formula & space group & theory & result \\
\hline
YCu2 & Imma & DFT (r2SCAN) & square root of the Fermi-surface average of v_F² 4.64 10⁵ m/s; unscreened plasma frequency along a 5.23 eV; unscreened plasma frequency along b 3.47 eV; plasma energy along the c direction 3.86 eV \\
CoAl$_{2}$ & Fd$\bar{3}$m & DFT (r2SCAN) & square root of the Fermi-surface average of v_F² 3.58 10⁵ m/s; unscreened plasma frequency along a 3.56 eV; unscreened plasma frequency along b 3.56 eV; plasma energy along the c direction 3.56 eV \\
Co2VAl & Fm-3m & DFT (r2SCAN) & square root of the Fermi-surface average of v_F² 3.46 10⁵ m/s; unscreened plasma frequency along a 2.73 eV; unscreened plasma frequency along b 2.73 eV; plasma energy along the c direction 2.73 eV \\
GdCo2Si2 & I4/mmm & DFT (r2SCAN) & square root of the Fermi-surface average of v_F² 3.60 10⁵ m/s; unscreened plasma frequency along a 3.17 eV; unscreened plasma frequency along b 3.17 eV; plasma energy along the c direction 3.10 eV \\
ThFe$_{3}$Al$_{2}$ & Cmmm & DFT (r2SCAN) & square root of the Fermi-surface average of v_F² 3.95 10⁵ m/s; unscreened plasma frequency along a 4.18 eV; unscreened plasma frequency along b 4.15 eV; plasma energy along the c direction 4.08 eV \\
Sr$_{2}$CuAl$_{7}$ & P$\bar{4}$m2 & DFT (r2SCAN) & square root of the Fermi-surface average of v_F² 7.44 10⁵ m/s; unscreened plasma frequency along a 4.88 eV; unscreened plasma frequency along b 4.88 eV; plasma energy along the c direction 1.93 eV \\
FeCo$_{4}$Al$_{3}$ & P4/mmm & DFT (r2SCAN) & square root of the Fermi-surface average of v_F² 5.33 10⁵ m/s; unscreened plasma frequency along a 3.92 eV; unscreened plasma frequency along b 3.92 eV; plasma energy along the c direction 3.66 eV \\
ThMn$_{4}$Al$_{8}$ & I4/mmm & DFT (r2SCAN) & square root of the Fermi-surface average of v_F² 2.79 10⁵ m/s \\
Nb2Co3Ga & P63/mmc & DFT (r2SCAN) & square root of the Fermi-surface average of v_F² 2.45 10⁵ m/s; unscreened plasma frequency along a 2.35 eV; unscreened plasma frequency along b 2.35 eV; plasma energy along the c direction 3.60 eV \\
WAlSi & P3$_{2}$12 & DFT (r2SCAN) & square root of the Fermi-surface average of v_F² 3.28 10⁵ m/s; unscreened plasma frequency along a 2.58 eV; unscreened plasma frequency along b 2.58 eV; plasma energy along the c direction 4.10 eV \\
Ti5VRh6 & Immm & DFT (r2SCAN) & square root of the Fermi-surface average of v_F² 2.68 10⁵ m/s; unscreened plasma frequency along a 2.63 eV; unscreened plasma frequency along b 3.20 eV; plasma energy along the c direction 2.38 eV \\
RuIr2 & Immm & DFT (r2SCAN) & square root of the Fermi-surface average of v_F² 7.30 10⁵ m/s; unscreened plasma frequency along a 9.72 eV; unscreened plasma frequency along b 8.89 eV; plasma energy along the c direction 8.92 eV \\
Fe$_{2}$Co$_{3}$Al & Cmmm & DFT (r2SCAN) & square root of the Fermi-surface average of v_F² 8.88 10⁵ m/s; unscreened plasma frequency along a 5.78 eV; unscreened plasma frequency along b 5.33 eV; plasma energy along the c direction 5.41 eV \\
Mn$_{6}$Co$_{5}$Ge & Imm2 & DFT (r2SCAN) & square root of the Fermi-surface average of v_F² 2.61 10⁵ m/s; unscreened plasma frequency along a 2.68 eV; unscreened plasma frequency along b 2.19 eV; plasma energy along the c direction 2.27 eV \\
Rh$_{4}$Cu & R$\bar{3}$m & DFT (r2SCAN) & square root of the Fermi-surface average of v_F² 5.21 10⁵ m/s; unscreened plasma frequency along a 7.91 eV; unscreened plasma frequency along b 7.91 eV; plasma energy along the c direction 6.10 eV \\
Rh3Cu2 & R-3m & DFT (r2SCAN) & square root of the Fermi-surface average of v_F² 4.25 10⁵ m/s; unscreened plasma frequency along a 6.94 eV; unscreened plasma frequency along b 6.94 eV; plasma energy along the c direction 5.20 eV \\
Tb2HfAl9 & P4/mmm & DFT (r2SCAN) & square root of the Fermi-surface average of v_F² 8.88 10⁵ m/s; unscreened plasma frequency along a 5.21 eV; unscreened plasma frequency along b 5.21 eV; plasma energy along the c direction 4.85 eV \\
FeCo6Ga5 & Cmmm & DFT (r2SCAN) & square root of the Fermi-surface average of v_F² 4.45 10⁵ m/s; unscreened plasma frequency along a 4.76 eV; unscreened plasma frequency along b 4.24 eV; plasma energy along the c direction 1.27 eV \\
Mn$_{3}$FeAl$_{4}$ & P4/mmm & DFT (r2SCAN) & square root of the Fermi-surface average of v_F² 3.87 10⁵ m/s; unscreened plasma frequency along a 3.11 eV; unscreened plasma frequency along b 3.11 eV; plasma energy along the c direction 4.39 eV \\
Rh$_{4}$GaSi$_{3}$ & R3 & DFT (r2SCAN) & square root of the Fermi-surface average of v_F² 2.82 10⁵ m/s; unscreened plasma frequency along a 3.01 eV; unscreened plasma frequency along b 3.01 eV; plasma energy along the c direction 3.09 eV \\
Ir$_{2}$Si & Pnma & DFT (r2SCAN) & square root of the Fermi-surface average of v_F² 3.45 10⁵ m/s; unscreened plasma frequency along a 3.43 eV; unscreened plasma frequency along b 3.35 eV; plasma energy along the c direction 2.72 eV \\
LuIrCu & Imma & DFT (r2SCAN) & square root of the Fermi-surface average of v_F² 4.50 10⁵ m/s; unscreened plasma frequency along a 4.26 eV; unscreened plasma frequency along b 3.90 eV; plasma energy along the c direction 3.88 eV \\
U$_{2}$Co$_{3}$Si & P6$_{3}$/mmc & DFT (r2SCAN) & square root of the Fermi-surface average of v_F² 2.41 10⁵ m/s; unscreened plasma frequency along a 2.25 eV; unscreened plasma frequency along b 2.25 eV; plasma energy along the c direction 3.94 eV \\
Gd$_{2}$PdAl$_{6}$Si$_{4}$ & R$\bar{3}$m & DFT (r2SCAN) & square root of the Fermi-surface average of v_F² 6.70 10⁵ m/s; unscreened plasma frequency along a 4.43 eV; unscreened plasma frequency along b 4.43 eV; plasma energy along the c direction 1.77 eV \\
ScMnAl$_{4}$ & I4/mmm & DFT (r2SCAN) & square root of the Fermi-surface average of v_F² 5.20 10⁵ m/s; unscreened plasma frequency along a 4.26 eV; unscreened plasma frequency along b 4.26 eV; plasma energy along the c direction 2.30 eV \\
CaYAl4 & F-43m & DFT (r2SCAN) & square root of the Fermi-surface average of v_F² 5.40 10⁵ m/s; unscreened plasma frequency along a 4.34 eV; unscreened plasma frequency along b 4.34 eV; plasma energy along the c direction 4.34 eV \\
LaMgAl$_{4}$ & F$\bar{4}$3m & DFT (r2SCAN) & square root of the Fermi-surface average of v_F² 3.21 10⁵ m/s; unscreened plasma frequency along a 3.88 eV; unscreened plasma frequency along b 3.88 eV; plasma energy along the c direction 3.88 eV \\
C15 lanthanum dialuminide & - & DFT (r2SCAN) & square root of the Fermi-surface average of v_F² 4.54 10⁵ m/s; unscreened plasma frequency along a 3.84 eV; unscreened plasma frequency along b 3.84 eV; plasma energy along the c direction 3.84 eV \\
NaCu$_{2}$Al$_{3}$ & P6/mmm & DFT (r2SCAN) & square root of the Fermi-surface average of v_F² 7.43 10⁵ m/s; unscreened plasma frequency along a 5.49 eV; unscreened plasma frequency along b 5.49 eV; plasma energy along the c direction 6.25 eV \\
GdAl$_{4}$ & Imma & DFT (r2SCAN) & square root of the Fermi-surface average of v_F² 5.79 10⁵ m/s; unscreened plasma frequency along a 4.45 eV; unscreened plasma frequency along b 2.43 eV; plasma energy along the c direction 2.74 eV \\
Lu$_{2}$ScNi$_{9}$ & R3m & DFT (r2SCAN) & square root of the Fermi-surface average of v_F² 2.44 10⁵ m/s; unscreened plasma frequency along a 3.14 eV; unscreened plasma frequency along b 3.14 eV; plasma energy along the c direction 2.48 eV \\
YCo$_{3}$Ga$_{2}$ & P6/mmm & DFT (r2SCAN) & square root of the Fermi-surface average of v_F² 1.83 10⁵ m/s; unscreened plasma frequency along a 1.65 eV; unscreened plasma frequency along b 1.65 eV; plasma energy along the c direction 2.01 eV \\